Calculated properties

We ran r²SCAN on FrNa2AsSe4 [I-42m, no. 121] (remark: doubtful) and found that its hole effective mass m_h* harmonically averaged over directions is 1.703 m₀. When Ba2LaRuO6 [R-3, no. 148] (-1% axial strain in the [0001] direction) is calculated with PBEsol (remark: not the ground state; without LO-TO splitting), the highest phonon wavenumber at q = 0 (without LO–TO splitting) is 730 1/cm.